trigonal LaTiBiO₆ (space group P312), on the lattice of LaZrBiO6
functional: HSE06
mean distance to the nearest neighbour: 2.073 Å
mean distance from the Ti site to its 6 nearest neighbours: 2.001 Å

monoclinic Zr₂HfNbSe₈ (space group C2/m)
functional: r²SCAN+rVV10
formation energy: -1.38 eV/atom

Mg2Pb3S5 (space group R-3m), +2% uniaxial strain along [1-100]
functional: MACE-MPA-0 (machine-learned potential)
volume: 23.4 Å³/atom

Cu4TiTe4 (space group I-42m)
functional: PET-OMat-S (machine-learned potential)
volume: 24.2 Å³/atom

rhombohedral GaAlB₃N₅ (space group R3m), -0.75% biaxial strain in the (0001) plane
functional: PBEsol
remark: without LO-TO splitting
highest zone-center phonon frequency: 1221 cm-1

trigonal HfTi₃Sn₂C₆ (space group P3m1)
functional: PBEsol
remark: doubtful
hole mass (harmonic mean over directions): 0.667 m_e

tetragonal VAu (space group P4/nmm)
functional: HISS
remark: doubtful: the cell isn't fully relaxed
volume: 16.6 Å³/atom

TaNi5 (space group P-62m), -4.5% uniaxial strain along [0001]
functional: optB86b-vdW
energy relative to the unstrained cell: 22.86 meV/atom
uniaxial stress, positive in tension: -14.04 GPa